r2SCAN meta-GGA predicts that Mg<sub>2</sub>TiRh<sub>5</sub>B<sub>2</sub> (210) (No. 127) (outermost layer Mg, subsurface Mg and TiRh<sub>3</sub> and, on the other side, outermost layer Rh<sub>2</sub>B<sub>2</sub>, subsurface Rh) has a mean surface energy of 2.18 J/m² and a mean tensile surface stress averaged over directions of 1.1 N/m.
r2SCAN meta-GGA predicts that Y<sub>4</sub>PtGa<sub>3</sub> (001) (No. 44) (outermost layer Y, subsurface Pt and, on the other side, outermost layer Y, subsurface Ga) has a mean surface energy of 0.94 J/m² and a mean tensile surface stress averaged over directions of 1.1 N/m.